Simulation summary

Formula, Symmetry, System, Method, Result
trigonal SrZn2As2, #164, -, r2SCAN+rVV10, mass per unit volume 5.55 g/cm3; signed distance to the hull of all other phases (positive above) -91 meV/atom; E_coh per atom 3.09 eV per atom
Hf2MnSi2, P4/mbm, (111) surface, DFT-r2SCAN, work function 4.24 eV
tetragonal InAlBi2, #122, -, RPBE, E_ads(H) from RPBE 0.52 eV
cubic MgCd7Te8, #216, neutral vacancy on the Cd sublattice (V_Cd), r2SCAN+rVV10, vacancy-induced change in total magnetic moment 0.00 Bohr magnetons